compound & symmetry & system & functional & result \\
\hline
Ba-Rh-Cu compound Ba₂RhCu₂ & R3̄m & - & PBEsol & volume 30 Å³ per atom \\
Sc-Zr-Ru-Cu compound ScZrRuCu & F4̄3m & same cell size and shape as ScZrRuIr & r2SCAN & density of states within about 0.2 eV of the Fermi level 0.586 states/eV per atom; Drude plasma energy (mean over directions) 4.597 eV; resistivity times mean free path, ρλ (mean over directions) 11.64 10⁻¹⁶ Ω m² \\
Ge1 O6 Sr2 Ti1 & Fm3̄m & - & PET-OMat-S (machine-learned potential) & longitudinal speed of sound in a polycrystal 7.526 km/s; transverse speed of sound in a polycrystal 4.424 km/s; elastic Debye temperature 640.7 K \\
DyRh₂PtB (dysprosium rhodium platinum boride) & P4/mmm & - & PET-OMat-S (machine-learned potential) & volume 15 Å³ per atom \\